Computed values

HSE06-D3(BJ)//r2SCAN+rVV10 with a CCSD(T) cluster correction gives the reaction O-SiH2(NEt2)* + H → O-SiH2(NEtCHMe)* + H2 (hydrogen abstraction by a radical; following O-H* + SiH2(NEt2)2 → O-SiH2(NEt2)* + HNEt2; the grafted Si is bonded to one O of the surface) on α-cristobalite SiO2(101) surface with 4.9 single silanol groups/nm² (computational cell spanning 1.63 nm^2) (remark: not checked against measurements; no other adsorption site was searched) a reactant adsorption energy (negative if bound) of 0.14 eV.
RPBE//r2SCAN+rVV10 predicts that the etch step (*Si)2(*SiH)SiH + Br2(g) → (*Si)2(*SiH)SiBr + HBr(g) (Br2 replacing H) on Si(100)-(2×1), with one H on each dimer atom (1.18 nm² cell) (remark: not checked against measurements) has an adsorption energy before reaction (negative if bound) of 0.08 eV.
rev-vdW-DF2//r2SCAN+rVV10 gives the reaction O-H* + TaCl5 → O-TaCl4* + HCl (first ligand exchange) on hydroxylated monoclinic HfO2(-111), with 2.3 terminal OH and 2.3 bridging OH per nm² (1.31 nm² cell) (remark: not checked against measurements; other bonds change too) an adsorption energy before reaction (negative if bound) of -2.61 eV, a reaction energy from separated reactants to separated products of -0.98 eV, a reaction energy ΔE, separated reactants → adsorbed products (before desorption) of -1.56 eV and an E_des of the gaseous product of 0.58 eV.
HSE06-D3(BJ)//r2SCAN+rVV10 with a ωB97M-V cluster correction gives the etch step (*Ge)3GeCl + H2O(g) → (*Ge)2GeCl(OH) + *GeH (H2O breaking the Ge-Ge back bond) on Ge(111), with one Cl on each top Ge atom (1.25 nm² cell) (remark: not checked against measurements) a reactant adsorption energy (negative if bound) of -0.11 eV and a product energy relative to the separated reactants of 1.09 eV.